When monoclinic CuBiTeO6 (Pc, no. 7) is calculated with HSE06, the highest Cu on-site moment magnitude within atom-centered spheres is 0.78 μB, the highest O on-site moment magnitude within atom-centered spheres is 0.14 μB and the highest Bi on-site moment magnitude within atom-centered spheres is 0.11 μB.
We ran HSE06 on triclinic AgCu2MgO10Se2 (P1, no. 1) and found that its highest Cu on-site moment magnitude within atom-centered spheres is 0.73 μB.
When orthorhombic NpO2Cl2 (Pnma, no. 62) is calculated with HSE06, the highest Np on-site moment magnitude within atom-centered spheres is 0.79 μB.
We ran HSE06 on Mg14ZnVO16 (P4/mmm) and found that its highest V on-site moment magnitude within atom-centered spheres is 2.19 μB.
We ran HSE06 on trigonal CrBaAsO6 (P312, no. 149) and found that its highest Cr on-site moment magnitude within atom-centered spheres is 1.00 μB.
When orthorhombic ReBa2O3N (Cmcm, no. 63) is calculated with HSE06, the highest Re on-site moment magnitude within atom-centered spheres is 0.39 μB and the highest N on-site moment magnitude within atom-centered spheres is 0.10 μB.
We ran HSE06 on monoclinic CuTeCl6 (C2, no. 5) and found that its highest Cu on-site moment magnitude within atom-centered spheres is 0.66 μB.
We ran HSE06 on Sr4NiRuO8 (Cmmm) and found that its highest Ru on-site moment magnitude within atom-centered spheres is 1.63 μB, its highest Ni on-site moment magnitude within atom-centered spheres is 1.03 μB and its highest O on-site moment magnitude within atom-centered spheres is 0.17 μB.